Computed values

MACE-MPA-0 (machine-learned potential) predicts that a (100) slab of orthorhombic GeSc2SeTe3 (Imm2) (5.7 Å slab) has a specific surface energy of 0.13 J m⁻².